Q: What does optB88-vdW//r2SCAN+rVV10 give for the reaction WF5* + H2 → WHF4* + HF on TiN(111), with a full layer of O in the places of the next N, and H on one O in three, carrying the product of O-H* + WF6 → O-WF5* + HF (0.93 nm² cell) (remark: not checked against measurements)?
A: The barrier height measured from the adsorbed state is 1.99 eV, the apparent barrier (transition state vs. separated reactants) is 1.86 eV, the energy change of reaction from isolated reactants to adsorbed products is 1.29 eV, the overall reaction energy, separated reactants to separated products is 1.41 eV and the desorption energy of the gaseous by-product is 0.12 eV.

Task: estimate the r2SCAN+rVV10 result for the reaction C7H15F3NSi* → CH2* + C6H13F3NSi* at a full inhibitor layer of (dimethylamino)dimethyl(3,3,3-trifluoropropyl)silane (bound by SiMe2(C2H4CF3)(NMe2) → SiC7H15NF3* + ½ H2; 1.9 per nm²) on pristine Ru(0001) (1.57 nm² cell) (remark: this method missed its lab check on layers' densities and losses).
Answer: activation energy 0.17 eV

Task: estimate the HSE06-D3(BJ)//r2SCAN+rVV10 result for the reaction Mo(NMe2)4 → Mo(NMe2)3* + NMe2* (Mo(NMe2)4 = tetrakis(dimethylamido)molybdenum) on a-HfO2 (6.7 OH/nm²) (1.19 nm² cell) (remark: r2SCAN+rVV10 missed its lab check on barriers; a lower path may exist; a spin crossing wasn't calculated; a structure isn't fully relaxed; crowded by its periodic images; one patch of a glass that a learned potential made; other bonds change too; the path was followed in a higher electronic state).
Answer: barrier height measured from the adsorbed state 1.48 eV and apparent barrier (transition state vs. separated reactants) 0.09 eV

Q: What does RPBE//r2SCAN+rVV10 give for the reaction Si(NCO)4 → Si(NCO)3* + NCO* on pristine Cu(111) (0.88 nm² cell) (remark: r2SCAN+rVV10 missed its lab check on barriers; a higher saddle may lie on the way; an unconfirmed saddle)?
A: The barrier height measured from the adsorbed state is 1.62 eV and the apparent barrier (transition state vs. separated reactants) is 2.16 eV.